Calculated properties

Q: What does DFT (r2SCAN) give for amorphous Al26.9La17.9O30.9N24.3 (remark: a learned potential made the glass)?
A: The static dielectric constant is 18.068.

Q: What does DFT (r2SCAN) give for amorphous Al71Si29 oxynitride with 17% N (remark: a learned potential made the glass)?
A: The static dielectric constant is 7.898.

Q: What does DFT (r2SCAN) give for amorphous silicon magnesium phosphorus oxide (Si0.74Mg0.2P0.06O1.83) (remark: a learned potential made the glass)?
A: The static dielectric constant is 4.897.

Task: estimate the DFT (r2SCAN) result for amorphous Al-P-La-O (cation ratio Al:P:La = 77:15:8) (remark: a learned potential made the glass).
Answer: static dielectric constant 9.071

Q: What does DFT (r2SCAN) give for amorphous B-C-N (40 at.% C and 15 at.% N, balance B, mass density 2.790 g cm⁻³) (remark: a learned potential made the glass)?
A: The static dielectric constant is 11.567.

Task: estimate the DFT (r2SCAN) result for amorphous Sn58In31Ge11 oxide (remark: a learned potential made the glass).
Answer: static dielectric constant 14.040

Q: What does DFT (r2SCAN) give for amorphous Y2O3 (remark: a learned potential made the glass)?
A: The static dielectric constant is 17.94 and the electronic dielectric constant is 3.91.

Task: estimate the DFT (r2SCAN) result for amorphous lanthanum tantalum germanium oxide (La0.42Ta0.31Ge0.27O1.945) (remark: a learned potential made the glass).
Answer: static dielectric constant 17.153

Task: estimate the DFT (r2SCAN) result for amorphous (Si0.9Ge0.1)O2 (remark: a learned potential made the glass).
Answer: static dielectric constant 3.757

Q: What does DFT (r2SCAN) give for amorphous tin indium germanium oxide (Sn0.4In0.33Ge0.27O1.835) (remark: a learned potential made the glass)?
A: The static dielectric constant is 15.904.

Q: What does DFT (r2SCAN) give for amorphous Hf25.1Al11.8O53.7N9.5 (remark: a learned potential made the glass)?
A: The static dielectric constant is 17.681.

Task: estimate the DFT (r2SCAN) result for amorphous In50Sn50 oxide (remark: a learned potential made the glass).
Answer: static dielectric constant 16.025

Task: estimate the DFT (r2SCAN) result for amorphous tantalum lead titanium germanium oxide (Ta0.56Pb0.29Ti0.08Ge0.07O1.99) (remark: a learned potential made the glass).
Answer: static dielectric constant 20.352

Q: What does DFT (r2SCAN) give for amorphous In-Ge-O (cation ratio In:Ge = 95:5) (remark: a learned potential made the glass)?
A: The static dielectric constant is 15.626.

Task: estimate the DFT (r2SCAN) result for amorphous Hf-Nb-O (cation ratio Hf:Nb = 94:6) (remark: a learned potential made the glass).
Answer: static dielectric constant 18.846

Q: What does DFT (r2SCAN) give for amorphous Si58Al42 oxide (remark: a learned potential made the glass)?
A: The static dielectric constant is 4.767.

Q: What does DFT (r2SCAN) give for amorphous Hf-Zr-Al-O (cation ratio Hf:Zr:Al = 82:10:8) (remark: a learned potential made the glass)?
A: The static dielectric constant is 19.180.

Q: What does DFT (r2SCAN) give for amorphous Si91La9 oxide (remark: a learned potential made the glass)?
A: The static dielectric constant is 5.351.

Q: What does DFT (r2SCAN) give for amorphous S-Ge-Te (26 at.% Ge and 16 at.% Te, balance S) (remark: a learned potential made the glass)?
A: The static dielectric constant is 7.643.

Task: estimate the DFT (r2SCAN) result for amorphous hafnium aluminum silicon oxide (Hf0.38Al0.34Si0.28O1.83) (remark: a learned potential made the glass).
Answer: static dielectric constant 9.486

Q: What does DFT (r2SCAN) give for amorphous (Ti0.54Hf0.37Zr0.09)O2 (remark: a learned potential made the glass)?
A: The static dielectric constant is 24.938.

Task: estimate the DFT (r2SCAN) result for amorphous hafnium lanthanum aluminum oxide (Hf0.61La0.29Al0.1O1.805) (remark: a learned potential made the glass).
Answer: static dielectric constant 20.364

Task: estimate the DFT (r2SCAN) result for amorphous Te-Ge-In (22 at.% Ge and 9 at.% In, balance Te) (remark: a learned potential made the glass).
Answer: static dielectric constant 29.080

Task: estimate the DFT (r2SCAN) result for amorphous Si26.4Ca11.9O55.5N6.2 (remark: a learned potential made the glass).
Answer: static dielectric constant 7.501

Q: What does DFT (r2SCAN) give for amorphous Ge26Si5Se69 (remark: a learned potential made the glass)?
A: The static dielectric constant is 7.966.

Q: What does DFT (r2SCAN) give for amorphous Si70Al20Ca10 oxynitride with 42% N (remark: a learned potential made the glass)?
A: The static dielectric constant is 7.854.

Q: What does DFT (r2SCAN) give for amorphous Sn47Zn40In13 oxide (remark: a learned potential made the glass)?
A: The static dielectric constant is 13.420.

Q: What does DFT (r2SCAN) give for amorphous aluminum hafnium silicon niobium oxide (Al0.51Hf0.24Si0.16Nb0.09O1.79) (remark: a learned potential made the glass)?
A: The static dielectric constant is 11.054.

Task: estimate the DFT (r2SCAN) result for amorphous yttrium hafnium lanthanum silicon oxide (Y0.62Hf0.16La0.13Si0.09O1.625) (remark: a learned potential made the glass).
Answer: static dielectric constant 17.815

Task: estimate the DFT (r2SCAN) result for amorphous La60Hf40 oxynitride with 7% N (remark: a learned potential made the glass).
Answer: static dielectric constant 23.837

Task: estimate the DFT (r2SCAN) result for amorphous Ge38S62 (remark: a learned potential made the glass).
Answer: static dielectric constant 8.511

Q: What does DFT (r2SCAN) give for amorphous tin zinc gallium aluminum oxide (Sn0.69Zn0.12Ga0.1Al0.09O1.785) (remark: a learned potential made the glass)?
A: The static dielectric constant is 13.598.